Computed values

Task: estimate the GGA-PBEsol result for the solute Al on the (111) surface of cobalt metal (space group Fm-3m) (unreconstructed stepped (332) surface, 11.3 Å wide terraces, close-packed B steps with triangular microfacets, decorated with one Al adatom every 7.3 Å along the edge) (remark: converged only to about 0.04 eV).
Answer: change in the work function from the clean surface's -0.05 eV

Task: estimate the ωB97M-V/C-PCM//B3LYP-D4 result for the aqueous cleavage of the Si-Si bond of SiH(OSiH3)2-SiH3 (a cluster model of silicon's native oxide) by water (helped by H3PO4) (3 further explicit waters, etchant at 1 mol/L, associative path) (remark: this method missed its lab check).
Answer: Gibbs energy of the reactant complex relative to the separated reactants (25 °C) 39.5 kJ/mol, Gibbs energy of the first transition state relative to the separated reactants (Si-O forms and H transfer, 25 °C) 93.7 kJ/mol, Gibbs energy of the intermediate relative to the separated reactants (adduct, 25 °C) 82.6 kJ/mol, Gibbs energy of the second transition state relative to the separated reactants (Si-Si breaks and 2 H transfers, 25 °C) 118.6 kJ/mol and Gibbs energy of the product complex relative to the separated reactants (25 °C) -88.4 kJ/mol

Task: estimate the PBE0-D3(BJ)//ωB97X-D3(BJ) result for the gas-phase dissociative electron attachment e⁻ + Mo(CO)5(SMe2) → Mo(CO)5⁻ + Me2S (remark: not checked against measurements).
Answer: thermochemical threshold energy at 0 K -0.58 eV

Q: What does RPBE//r2SCAN+rVV10 give for the reaction O-TaCl3(OH)* + H2O → O-TaCl2(OH)2* + HCl (co-reactant's ligand exchange; following O-H* + TaCl5 → O-TaCl4* + HCl and then O-TaCl4* + H2O → O-TaCl3(OH)* + HCl; the grafted Ta is bonded to one O and one OH of the surface) on α-cristobalite SiO2(101) surface with 4.9 single silanol groups/nm² (slab area 1.63 nm² per cell) (remark: r2SCAN+rVV10 missed its lab check on barriers; no saddle was found)?
A: The activation barrier (from the adsorbed state) is 0.50 eV and the overall barrier (largest rise from any state to a later one, desorption included) is 0.64 eV.

Q: What does HSE give for Al_Ge–H_i in hexagonal germanium(IV) oxide (charge +1, spin 1/2, about C1 symmetry, nucleus: O with 1 Al at 1.70 Å and 1 Ge at 1.73 Å, 2.7 Å from the atom with the most spin) (remark: HSE06, which gave the structure, may spread the hole too far)?
A: The isotropic ¹⁷O hyperfine coupling a is -15.5 MHz, the axial ¹⁷O hyperfine coupling b (A∥ = a + 2b) is -20.5 MHz, the quadrupole coupling eQVzz/h of ¹⁷O is -5.33 MHz, the field-gradient asymmetry η is 0.25, the net spin on the atom (in its Voronoi cell) is 0.122 electrons and the net s spin on the atom (in its PAW sphere) is 0.003 electrons.

Task: estimate the HSE06-D3(BJ)//r2SCAN+rVV10 with a CCSD(T) cluster correction result for the etch step (*N)2(*NH)SiCl + HF(g) + NH3(g) → (*N)2SiClF + *NH2 + NH3(g) (HF breaking the Si-N back bond (to *NH), with NH3 as the proton's relay) on Cl/NH-terminated β-Si3N4(0001) (6.0 Cl/nm², 6.0 NH/nm²) (supercell cross-section 1.50 nm²) (remark: r2SCAN+rVV10 missed its lab check on barriers; other bonds change too; the path runs on past a lower adduct; the saddle may be that of another motion).
Answer: activation barrier (from an intermediate) 2.63 eV, transition-state energy (relative to the separated reactants) 1.33 eV, reverse barrier (from an intermediate) 1.56 eV and overall barrier (largest rise from any state to a later one, desorption included) 2.80 eV

Task: estimate the HSE result for the point defect Ru_Si in hafnon (hafnium(IV) silicate).
Answer: distance from the Ru atom to its nearest neighbour, O (charge -2) 1.91 Å, displacement of the Ru atom from the lattice site (charge -2) 0.34 Å, distance from the Ru atom to its nearest neighbour, O (charge -3) 1.97 Å, displacement of the Ru atom from the lattice site (charge -3) 0.93 Å, distance from the Ru atom to its nearest neighbour, O (charge -4) 1.97 Å and displacement of the Ru atom from the lattice site (charge -4) 0.78 Å

Task: estimate the r2SCAN+rVV10 result for HfCp(NMe2)3 adsorbed on bare θ-TaN(0001), ending in Ta (coverage 1.12 per nm², intact) (remark: this method missed its lab check; partly dissociated, with a bond stretched by over 18%; the surface is metastable, as it has a lower form).
Answer: adsorption energy (negative if bound) -4.57 eV

Q: What does RPBE give for Ge at the coincidence interface of Cu(111) with Ti-terminated TiN(111) (one solute atom per 0.66 nm², matched at 4:3 surface cells, rotated by 30°, TiN strained by -2.4% and -2.4%) (remark: the same calculation in r2SCAN missed its lab check; an idealized interface, with no sites tried inside the TiN; the conductor would break within itself first)?
A: The Rice-Wang change in the work of separation per solute atom (negative if embrittling) (solute on the Cu fracture surface) is -0.12 eV.

Task: estimate the binary-encounter-Bethe (BEB) theory on G0W0 levels//ωB97X-D3(BJ) result for gaseous Zn(SiMe3)2 (name: bis(trimethylsilyl)zinc) (remark: not checked against measurements).
Answer: total electron-impact ionization cross section at 8 eV 0.117 Å², total electron-impact ionization cross section at 10 eV 0.764 Å², total electron-impact ionization cross section at 12 eV 2.26 Å², total electron-impact ionization cross section at 15 eV 5.69 Å², total electron-impact ionization cross section at 20 eV 13.1 Å² and total electron-impact ionization cross section at 30 eV 22.9 Å²

Q: What does rev-vdW-DF2 give for an ordered monolayer of the phosphonic acid C11H25O4P (R-PO(OH)2 → RPO3H* + H*, R = 11-hydroxyundecyl, H* on a surface anion) on pristine (10-10) face of AlN (molecules packed at 4.32 per nm², 2 to a cell) (remark: this kind of calculation missed its lab check; such tilts were far too large; protons moved, so the layer isn't quite the equation's product; the molecules pull a cation off the surface, and may etch it)?
A: The mean tilt of the tails from the surface normal is 41.5 degrees.

Task: estimate the r2SCAN+rVV10 on rev-vdW-DF2 geometries result for an ordered monolayer of the carboxylic acid C8H8O2 (R-COOH → RCOO* + ½ H2, R = benzyl) on bare RuAl(110) (remark: this kind of calculation missed its lab check; r2SCAN+rVV10's magnetism here may be an artefact; at one density or more, a ring has leant over, and binds through its carbons).
Answer: packing density with the lowest energy per molecule (out of 3.19 and 3.99) 3.19 molecules/nm²

Task: estimate the r²SCAN result for a Ga atom (neighbours O at 1.86, 1.91, 1.94 and 2.26 Å; H at 1.68 Å; nearest metal Zn at 3.02 Å; 1.68 Å from the defect) at an O vacancy with one H 5.5 Å away (charge +1; as H on metal; the missing O was bonded to 1 In and 2 Ga; the metals nearest to the vacant site are Ga at 1.8 Å, Ga at 2.1 Å, In at 2.3 Å, Ga at 2.8 Å and Ga at 3.3 Å) in amorphous In-Ga-Zn oxide (In:Ga:Zn = 2:3:1) (remark: not checked against measurements; a learned potential made the glass; without the cell's charged background, about 0.2 eV higher per unit of positive charge; with the core hole its sign may differ).
Answer: initial-state Ga 1s binding-energy shift (relative to its element's mean in the defect-free film) 0.66 eV and initial-state Ga 1s binding-energy shift (relative to the same atom without the defect) 0.28 eV

Task: estimate the r²SCAN result for an O atom (bonded to 1 In, 1 Ga and 1 Zn; 3.02 Å from the defect) at an O vacancy with one H 2.5 Å away (charge -1; as H on metal; the missing O was bonded to 2 In, 1 Ga and 1 Zn; the metals nearest to the vacant site are In at 1.8 Å, In at 1.9 Å, Ga at 2.3 Å, Zn at 2.5 Å and Zn at 3.7 Å) in amorphous In-Ga-Zn oxide (In:Ga:Zn = 1:3:2) (remark: not checked against measurements; a learned potential made the glass; metals trap two of the electrons, and in HSE06 such forms are almost never as stable as charge +1; without the cell's charged background, about 0.2 eV higher per unit of positive charge; with the core hole its sign may differ).
Answer: initial-state O 1s binding-energy shift (relative to its element's mean in the defect-free film) -0.32 eV and initial-state O 1s binding-energy shift (relative to the same atom without the defect) -0.13 eV

Q: What does HSE06 on r2SCAN geometries give for a Ga atom (bonded to 4 O; 3.56 Å from the defect) at interstitial H (charge -1; as a hydroxyl; nearest metals Ga at 2.4 Å, Ga at 2.6 Å, Ga at 2.6 Å, Ga at 2.7 Å and Ga at 2.8 Å) in amorphous Ga2O3 (remark: such values missed their lab check; a learned potential made the glass; metals trap two of the electrons; includes a lasting rearrangement of the glass)?
A: The quadrupole coupling C_Q of ⁷¹Ga is 5.2 MHz.

Q: What does r²SCAN give for a Ga atom (bonded to 4 O; 3.83 Å from the defect) at an O vacancy holding one H (charge -1; as H on metal; the missing O was bonded to 4 In; nearest metals In at 2.0 Å, In at 2.1 Å, In at 2.3 Å, In at 2.4 Å and In at 3.8 Å) in a-In-Ga-O (cation ratio In:Ga = 1:1) (remark: such values missed their lab check; a learned potential made the glass; it may ionize in a larger cell; metals trap two of the electrons, and in HSE06 such forms are almost never as stable as charge +1)?
A: The quadrupole coupling C_Q of ⁷¹Ga is -23.1 MHz and the field-gradient asymmetry η is 0.45.

Q: What does HSE give for Ga on Al's site next to Ge on Al's site in alpha-Al2O3 (space group R-3c) (charge 0, spin 1/2, about C3 symmetry, nucleus: Al with 6 O at 1.84 to 1.98 Å, 3.59 Å from the atom with the most spin, mean of 3 alike) (remark: this charge is never the stable one)?
A: The quadrupole coupling eQVzz/h of ²⁷Al is 2.39 MHz, the field-gradient asymmetry η is 0.61, the net spin on the atom (in its Voronoi cell) is 0.003 electrons, the net s spin on the atom (in its PAW sphere) is 0.001 electrons, the net p spin on the atom (in its PAW sphere) is 0.001 electrons and the net d spin on the atom (in its PAW sphere) is 0.001 electrons.

Task: estimate the LAK on r2SCAN geometries result for an O atom (bonded to 1 In, 1 Ga and 2 Zn; 3.82 Å from the defect) at interstitial H (charge +1; as a hydroxyl; nearest metals Ga at 2.4 Å, Zn at 2.5 Å, Ga at 3.2 Å, Ga at 3.3 Å and In at 3.4 Å) in amorphous InGaZnO4 (cooled at 270 K/ps) (remark: such values missed their lab check; a learned potential made the glass).
Answer: quadrupole coupling C_Q of ¹⁷O 2.27 MHz

Task: estimate the PBEsol on r2SCAN geometries result for the point defect Hf_Nb in columbium (space group Im-3m) (remark: not checked against measurements).
Answer: solution energy (against bulk Hf) 0.23 eV

Task: estimate the ωB97M-V//r2SCAN+rVV10 result for the etch step *TiF + *O + HF(g) + H2O(g) → *TiF-F + *O-H + H2O(g) (HF splitting its H-F bond over TiF and O, with H2O as the proton's relay) on rutile-type TiO2(110) fluorinated to 5.2 terminal F and 5.2 bridging F per square nanometer (1.15 nm^2 surface supercell) (remark: not checked against measurements; a better way to the gas may need less; a higher saddle may lie on the way; sensitive to the slab's thickness; the saddle covers only a later part of the step; the surface is metastable, as it has a lower form).
Answer: overall barrier (largest rise from any state to a later one, desorption included) 1.54 eV

Q: What does HSE06 on r2SCAN geometries give for an O atom (bonded to 1 In and 3 Zn at 1.93 to 2.11 Å) in a-In-Zn-O (cation ratio In:Zn = 1:2) (pristine structure from quench run 4) (remark: such values missed their lab check; a learned potential made the glass)?
A: The quadrupole coupling C_Q of ¹⁷O is 2.93 MHz.

Task: estimate the r²SCAN result for an O atom (bonded to 1 Ga and 3 Zn; 2.39 Å from the defect) at an O vacancy holding one H (charge -1; as H on metal; the missing O was bonded to 1 In, 1 Ga and 2 Zn; nearest metals Zn at 1.6 Å, Zn at 1.8 Å, Ga at 2.2 Å, In at 2.3 Å and Zn at 2.6 Å) in a-In–Ga–Zn–O with cation ratio In:Ga:Zn = 1:3:6 (remark: such values missed their lab check; a learned potential made the glass; it may ionize in a larger cell; metals trap two of the electrons, and in HSE06 such forms are almost never as stable as charge +1).
Answer: quadrupole coupling C_Q of ¹⁷O 1.41 MHz and field-gradient asymmetry η 0.57

Q: What does RPBE-D3//r2SCAN+rVV10 give for MoO2Cl2 on zinc-blende ZnS(110) covered by one H2S per top-layer Zn, one third dissociated to SH + H (0.82 intact molecules per nm²) (remark: not checked against measurements)?
A: The adsorption energy (negative if bound) is -0.66 eV.

Task: estimate the HSE result for S_Si–Te_Si in diamond cubic elemental silicon (space group Fd-3m) (charge +1, spin 1/2, about Cs symmetry, nucleus: Si with 4 Si at 2.35 to 2.36 Å, 3.87 Å from the atom with the most spin) (remark: probably depends on the cell's size; sensitive to the k-mesh).
Answer: net spin on the atom (in its Voronoi cell) 0.009 electrons, net s spin on the atom (in its PAW sphere) 0.002 electrons and net p spin on the atom (in its PAW sphere) 0.001 electrons